Computed values

- In (indium) (I4/mmm), body-centred tetragonal structure, in shear on (011) along [11-1], other stresses relaxed: RPBE (remark: not checked against measurements; in r2SCAN the structure is unstable, or nearly so, even before it's strained; so low a stress is rough, and there may be a later peak; the functionals may not fail in the same way; earlier instabilities weren't tested) engineering shear strain at the peak stress 19.9 %
- ZrN (zirconium mononitride) (Fm-3m), shear plane (111), shear direction [-1-12], remaining stresses zero: r2SCAN meta-GGA (remark: not checked against measurements; in r2SCAN an instability sets in before the peak) engineering shear strain at the peak stress 22.8 %
- Si (silicon) (P63/mmc), hexagonal-diamond structure, in shear on (10-10) along [-12-10], other stresses relaxed: RPBE (remark: not checked against measurements) engineering shear strain at the peak stress 24.5 %
- ZnS (F-43m), in shear on (111) along [11-2], other stresses relaxed: RPBE (remark: not checked against measurements; another distortion may set in much earlier) engineering shear strain at the peak stress 52.5 %
- BN (P63/mmc), layered hexagonal structure, in shear on (0001) along [2-1-10], other stresses relaxed: optB88-vdW (remark: not checked against measurements) engineering shear strain at the peak stress 11.5 %
- SiC (silicon carbide) (P63mc), wurtzite-type, sheared along [2-1-10] on (0001) with the remaining stresses relaxed to zero: DFT (PBEsol) (remark: not checked against measurements) engineering shear strain at the peak stress 31.5 %
- CoAl (cobalt aluminide) (Pm-3m), shear plane (112), shear direction [-1-11], remaining stresses zero: r2SCAN meta-GGA (remark: not checked against measurements) engineering shear strain at the peak stress 28 %
- IrAl3 (P63/mmc), Na3As-type structure, in shear on (11-20) along [1-100], other stresses relaxed: DFT (PBEsol) (remark: not checked against measurements) engineering shear strain at the peak stress 17.5 %
- WC (tungsten carbide) (P-6m2), WC-type crystal, [0001] shear loading on (11-20), cell otherwise free to relax: RPBE (remark: not checked against measurements) engineering shear strain at the peak stress 21 %
- V2AlC (vanadium aluminum carbide) (P63/mmc), MAX phase, shear system (0001)[2-1-10], all other stress components held at zero: r2SCAN meta-GGA (remark: not checked against measurements) engineering shear strain at the peak stress 14 %
- Ni3Sn4 (C2/m), Ni3Sn4-type structure, axes b < c < a, β = 105°, in shear on (100) along [010], other stresses relaxed: r2SCAN meta-GGA (remark: not checked against measurements) engineering shear strain at the peak stress 24.5 %
- NiAl (Pm-3m), in shear on (110) along [1-10], other stresses relaxed: r2SCAN meta-GGA (remark: not checked against measurements; in r2SCAN an instability sets in before the peak) engineering shear strain at the peak stress 56 %
- KTaO3 (KTO) (Pm-3m), cubic perovskite structure, relaxed shear deformation along [110] on (001): DFT (PBEsol) (remark: not checked against measurements; in r2SCAN an instability sets in before the peak) engineering shear strain at the peak stress 42 %
- GaAs (gallium(III) arsenide) (F-43m), shear plane (111), shear direction [1-10], remaining stresses zero: DFT (PBEsol) (remark: not checked against measurements) engineering shear strain at the peak stress 28 %